V2CrW in Imm2 / TM / average DOS within approximately ±0.4 eV of the Fermi level: 0.930 states/eV per atom
ZrNbCu2Si4 in P4mm, no. 99, neutral vacant Cu site (Va_{Cu}), 32 atoms per supercell / HISS / average DOS within approximately ±0.4 eV of the Fermi level: 0.175 states/eV per atom
Zr3TiN4 in C2/m, no. 12, substitutional O on the N site (O_{N}) (next to 2 Ti and 4 Zr), 6.25% O-doped / AM05 / average DOS within approximately ±0.4 eV of the Fermi level: 0.372 states/eV per atom
Ir6Zn5Ge in Cmmm, neutral Zn vacancy (site 3 of 3), 36-atom cell / hybrid DFT (HSE06) / average DOS within approximately ±0.4 eV of the Fermi level: 0.328 states/eV per atom
Ag2AsS3 in Cm, no. 8, substitutional Se on the S site (Se_{S}) (next to 2 Ag and 2 As), 1/15 substitution / mBEEF / average DOS within approximately ±0.4 eV of the Fermi level: 0.342 states/eV per atom
Ca2Pt3CuGa4 in P-4m2, neutral Ca-on-Pt antisite (4-fold site), 30-atom cell / r2SCAN+D3(BJ) / average DOS within approximately ±0.4 eV of the Fermi level: 0.455 states/eV per atom
CdI2-type HfTe2, neutral vacant Hf site (Va_{Hf}), 27 atoms per supercell / optB88-vdW / average DOS within approximately ±0.4 eV of the Fermi level: 0.390 states/eV per atom
CaZn11 in I4_1/amd, no. 141 / hybrid DFT (HSE06) / average DOS within approximately ±0.4 eV of the Fermi level: 0.174 states/eV per atom
HfPtNiZn in F-43m, no. 216 / AM05+SOC / average DOS within approximately ±0.4 eV of the Fermi level: 0.592 states/eV per atom
Ta4AuC3 in P63/mmc, B substituting for C (site 2 of 2), 16.7% B / WC / average DOS within approximately ±0.4 eV of the Fermi level: 0.405 states/eV per atom
Mg4In3 in P6_3/m, no. 176 / hybrid DFT (HSE06) / average DOS within approximately ±0.4 eV of the Fermi level: 0.355 states/eV per atom
MoAl5 in P6_322, no. 182 / r2SCAN+rVV10 / average DOS within approximately ±0.4 eV of the Fermi level: 0.182 states/eV per atom
Ta3S2 in I4/mmm, no. 139 / HSE12s / average DOS within approximately ±0.4 eV of the Fermi level: 0.399 states/eV per atom
TaPd6Al in P4/mmm, no. 123 / r2SCAN+SOC / average DOS within approximately ±0.4 eV of the Fermi level: 0.207 states/eV per atom
MgSc2Au4Al in R-3m, no. 166, neutral vacant Mg site (Va_{Mg}), 32 atoms per supercell / DFT (r2SCAN) / average DOS within approximately ±0.4 eV of the Fermi level: 0.432 states/eV per atom
β′-Mg9Si5, substitutional Bi on the Si site (Bi_{Si}) (site 3 of 3), 1/10 substitution / hybrid DFT (HSE06) / average DOS within approximately ±0.4 eV of the Fermi level: 0.198 states/eV per atom